{"compound": "AgAuF5", "space_group": "C2", "method": "r2SCAN+rVV10", "net spin moment [μB/atom]": 0.00}
{"compound": "ZrTa₂O₇", "space_group": "P2₁/c, #14", "method": "DFT-r2SCAN", "net spin moment [μB/atom]": 0.00}
{"compound": "ordered Zr₀.₅Ti₀.₅CrGe", "space_group": "Pmn2₁, #31", "method": "DFT-r2SCAN", "net spin moment [μB/atom]": 0.00}
{"compound": "La₂Si₂O₇", "space_group": "C2/m, #12", "method": "DFT-HSE06", "net spin moment [μB/atom]": 0.00}
{"compound": "Cu₃InO₆", "space_group": "C2/m, #12", "method": "DFT-r2SCAN", "remark": "the magnetic order is undecided", "net spin moment [μB/atom]": 0.13}
{"compound": "GeW2S6", "space_group": "C2", "method": "r2SCAN+rVV10", "net spin moment [μB/atom]": 0.00}
{"compound": "CuAu₂GeP₂", "space_group": "R3̄m, #166", "method": "r2SCAN+rVV10", "net spin moment [μB/atom]": 0.00}
{"compound": "Sr₂YAlO₅", "space_group": "P2₁, #4", "method": "DFT-r2SCAN", "net spin moment [μB/atom]": 0.00}